Q: What does DFT-LDA give for AlAs?
A: The a is 5.645 Å, the crystal density is 3.763 g/cm3, the avg. NN distance rNN is 2.444 Å and the closest interatomic contact involving aluminum is 2.444 Å.
As measured, it has a = 5.661 Å (zincblende, 298 K) and a density of 3.76 g/cm³ (zincblende, calculated from lattice parameter).

Task: estimate the PBEsol+D3 result for monoclinic MgHgZnTe₃ (space group Cm).
Answer: effective mass of electrons 0.08 m0